1T-SnSe2 in P-3m1, -1% biaxial strain in the (0001) plane by LDA → E(ε) − E(0) 1.841 meV/atom, average in-plane normal stress (+ tensile, − compressive) -1.223 GPa
rubidium auride (RbAu) in No. 221, -4.5% biaxial strain in the (001) plane by PBE → E(ε) − E(0) 11.70 meV/atom, average in-plane normal stress (+ tensile, − compressive) -1.126 GPa